Computed values

Q: What does PBEsol on HSE06 geometries give for a complex of a substitutional O atom and a substitutional O atom (O_C–O_C) in cubic diamond (C) (charge +1, spin 1/2, about Cs symmetry, nucleus: C with 4 C at 1.54 to 1.55 Å, 2.51 Å from the atom with the most spin, mean of 2 alike)?
A: The isotropic ¹³C hyperfine coupling a is 14.0 MHz, the axial ¹³C hyperfine coupling b (A∥ = a + 2b) is 1.25 MHz and the net spin on the atom (in its Voronoi cell) is 0.010 electrons.

Task: estimate the r2SCAN on HSE06 geometries result for a complex of vanadium substituting for Si and Mg substituting for Si in 4H-SiC (4H polytype, charge 0, spin 1/2, on the hexagonal site of Si and the quasi-cubic site of Si, about C1 symmetry, nucleus: C with 3 Si at 1.82 to 1.83 Å and 1 Mg at 2.08 Å, 3.43 Å from the atom with the most spin) (remark: in a test radical the isotropic part was over 25% off the all-electron value).
Answer: isotropic ¹³C hyperfine coupling a 23.2 MHz and axial ¹³C hyperfine coupling b (A∥ = a + 2b) 16.3 MHz

Task: estimate the HSE06 result for a complex of N substituting for O and C substituting for O (N_O–C_O) in HfZrO4 (Pc) (polar orthorhombic phase, Hf and Zr in alternate (001) planes, charge 0, spin 1/2, on the O site with 2 Hf and 2 Zr at a mean 2.19 Å and the O site with 2 Hf and 2 Zr at a mean 2.19 Å, about C1 symmetry, nucleus: C with 1 N at 1.43 Å, 2 Zr at 2.19 to 2.20 Å and 2 Hf at 2.38 to 2.60 Å, part of the defect and with the most spin).
Answer: isotropic ¹³C hyperfine coupling a 42.3 MHz, axial ¹³C hyperfine coupling b (A∥ = a + 2b) 49.9 MHz, net spin on the atom (in its Voronoi cell) 0.537 electrons, net s spin on the atom (in its PAW sphere) 0.015 electrons and net p spin on the atom (in its PAW sphere) 0.269 electrons

Task: estimate the r2SCAN on HSE06 geometries result for a complex of C substituting for B and Al substituting for B (C_B–Al_B) in hexagonal BN (at the measured lattice, charge 0, spin 1/2, about C1 symmetry, nucleus: C with 3 N at 1.37 to 1.43 Å, part of the defect and with the most spin) (remark: in a test radical the isotropic part was over 25% off the all-electron value).
Answer: isotropic ¹³C hyperfine coupling a 172 MHz and axial ¹³C hyperfine coupling b (A∥ = a + 2b) 67.3 MHz